[r2SCAN+rVV10] SiO2(101) (α-cristobalite, 4.9 single silanols/nm²), gain peak (mostly the C-C stretch of CH bonded to two C and Hf) in the infrared difference spectrum (after less before, reacting groups only, field normal to the surface, 20 cm-1 line width) of the step O-H* + HfCp2Me2 → O-Hf(C5H5)2Me* + CH4, slab model with a cell area of 1.6 nm² (remark: not checked against measurements; the product may have lower forms): infrared intensity gained (per cell, as that of one line of the same height) = 1.3 km/mol